First-principles data

At the r2SCAN+SOC level, the (100) facet of Pt₂Cu in #62 (7.6 Å film) (remark: doubtful: it includes the strain energy of another functional's geometry) shows a surface energy of 2.06 J/m2.
According to r2SCAN, the (010) facet of ZnVO₃ in #63 (15.2 Å film) has a surface energy of 0.81 J/m2.
At the PBEsol level, the (100) facet of LaYBi in #129 (4.6 Å film) shows a surface energy of 0.96 J/m2.
According to PET-OMat-S (machine-learned potential), the (110) facet of TiV₅ in #12 (3.6 Å film) has a surface energy of 2.36 J/m2.
At the HSE12s level, the (110) facet of CoFe in #221 (5.9 Å film) (remark: doubtful: it includes the strain energy of another functional's geometry) shows a surface energy of 2.54 J/m2.
According to r2SCAN, the (110) facet of YScAgCu in #99 (9.5 Å film) has a surface energy of 1.15 J/m2.
According to HSE06, the (001) facet of Ag₄Zn₂Ga₅ in #12 (12.6 Å film) (remark: doubtful: it includes the strain energy of another functional's geometry) has a surface energy of 0.87 J/m2.
According to r2SCAN, the (110) facet of YMnAu₄ in #123 (10.0 Å film) has a surface energy of 0.92 J/m2.
At the r2SCAN+D3(BJ)+SOC level, the (100) facet of Ga₂Al₅N₇ in #12 (9.1 Å film) (remark: doubtful: the cells may differ in a second way, such as a distortion that only some of them made, so their differences needn't come from the stated change) shows a surface energy of 2.01 J/m2.
According to PBEsol, the (100) surface of MgZrRh in P4/nmm (16.2 Å film) has a surface energy of 1.96 J/m2.
At the HISS level, the (100) facet of LaPtGe₃ in #10 (12.7 Å film) (remark: doubtful: it includes the strain energy of another functional's geometry) shows a surface energy of 1.12 J/m2.
According to MACE-MPA-0 (machine-learned potential), the (010) facet of Sc₂Pt₄AlGe in #38 (3.5 Å film) has a surface energy of 1.38 J/m2.
At the MACE-MPA-0 (machine-learned potential) level, the (112̄0) facet of MgCd₃S₃Se in #156 (6.2 Å film) shows a surface energy of 0.35 J/m2.
At the vdW-DF3-opt1 level, the (001) facet of CaInF₆ in #225 (17.2 Å film) (remark: doubtful: it includes the strain energy of another functional's geometry) shows a surface energy of 0.33 J/m2.
According to HSE06, the (010) facet of Sr₂Ag₂In in #15 (6.1 Å film) (remark: doubtful: it includes the strain energy of another functional's geometry) has a surface energy of 0.66 J/m2.
According to SevenNet-l3i5 (machine-learned potential), the (100) facet of Y₃AsS₂ in #71 (5.9 Å film) has a surface energy of 1.04 J/m2.
According to PET-OMAD-S (machine-learned potential), the (110) surface of RuSn4 in Ccce (8.2 Å film) has a surface energy of 0.84 J/m2.
At the PBEsol level, the (0001) surface of ZrTi2Ni9 in R-3m (18.7 Å film) shows a surface energy of 2.53 J/m2.
At the r2SCAN level, the (110) surface of Y4RuNi3 in P4/mmm (11.8 Å film) shows a surface energy of 1.37 J/m2.
According to PET-OMat-S (machine-learned potential), the (100) facet of CuIn₅ in #140 (3.5 Å film) has a surface energy of 0.47 J/m2.
According to optPBE-vdW, the (100) facet of Mo₆Ag in #69 (7.8 Å film) (remark: doubtful: it includes the strain energy of another functional's geometry) has a surface energy of 2.71 J/m2.
According to PBEsol, the (10-10) surface of Y3PdAl5 in P-62m (6.0 Å film) has a surface energy of 1.58 J/m2.
At the r2SCAN level, the (001) facet of Ca₃CrN₃ in #63 (12.5 Å film) shows a surface energy of 0.84 J/m2.
According to r2SCAN, the (010) facet of La₃NTeSe in #11 (8.4 Å film) has a surface energy of 0.85 J/m2.